1. La1 Pd4 Sn6 [I-42m]: DFT-PBEsol density of states within about 0.4 eV of the Fermi level 0.516 states/eV per atom, shear modulus (Hill average) 19.37 GPa, Young's modulus (Hill average) 54.36 GPa, elastic constant C11 125.9 GPa, elastic constant C12 69.23 GPa, elastic constant C13 82.27 GPa
2. lutetium oxyselenide [P-3m1], (11-20) facet, film thickness 5.6 Å: TM calculated band gap 1.58 eV
3. Ca1 O4 Sr3 [Pm-3m]: HSE12 calculated band gap 5.30 eV
4. Co1 H6 Rb3 [Fm-3m], (110) facet, film thickness 11.9 Å: r²SCAN+rVV10 ionization potential 2.69 eV
5. Al2 Pd1 Zr2 [P4/mbm]: EAM (force field) volume 19.4 Å³ per atom
6. As1 Cu3 Se4 [P-43m], substitutional P on the As site (P_As), 1 of 8 replaced: r²SCAN+SOC (remark: doubtful: it includes the strain energy of another functional's geometry) substitution energy 0.11 eV
7. Ni3 Sr2 [Immm], (100) facet, film thickness 8.4 Å: HISS (remark: doubtful: it includes the strain energy of another functional's geometry) surface energy 0.78 J/m²
8. Al4 La1 Nb2 [I4/mmm], neutral La antisite on the Nb site (La_Nb), cell size N_atoms = 28: DFT (r2SCAN) mean outward shift of the defect site's first shell of neighbours 0.184 Å, largest shift of a host atom 0.286 Å
9. Ga1 Ru3 Ti2 [P4/mmm], (101) facet, film thickness 11.5 Å: HSE12s calculated band gap 0.00 eV
10. Ru1 Ta4 [I4/m], (110) facet, film thickness 15.3 Å: r²SCAN+D3(BJ)-ATM calculated band gap 0.00 eV
11. Ni1 V1 [P4/nmm], (101) facet, film thickness 10.3 Å: hybrid DFT (HSE06) calculated band gap 0.00 eV
12. Al4 Ca1 [I4/mmm], (100) facet, film thickness 6.4 Å: PBEsol+D4 work function 4.13 eV
13. Ir1 Pd3 Pt4 [C2/m]: optB88-vdW density of states within about 0.4 eV of the Fermi level 1.466 states/eV per atom
14. TaPt2Ni [Pmmn], (100) surface, 8.8 Å film: r²SCAN+rVV10 work function 5.10 eV
15. Al1 Ga2 [P4/mmm], substitutional Cd on the Ga site (Cd_Ga), 1 of 36 replaced: hybrid DFT (HSE06) substitution energy 0.22 eV
16. Hf1 In4 Mg3 [C2/m], substitutional Zn on the Mg site (Zn_Mg) (next to 4 Hf and 8 In), 1 of 12 replaced: MACE-MPA-0 (machine-learned potential) substitution energy 0.14 eV